Simulation summary

compound	system	functional	mean bond length from Ta to the ligand's sulfuryl O [Å]	average Ta–O(hydroxide) bond length [Å]	Ta–water bond distance (avg.) [Å]	number of hydrogen bonds accepted from the solute by outer-shell water molecules	H-bond count with outer waters (solute as acceptor)
uncharged aqueous species [Ta(SO$_4$)(OH)$_3$(H$_2$O)$_2$]	octahedral, singlet, ligand bound by 1 sulfuryl O; ligand, in any protonation state: sulfate	B3LYP-D4/C-PCM with 12 explicit outer waters	2.042	1.892	2.227	5	7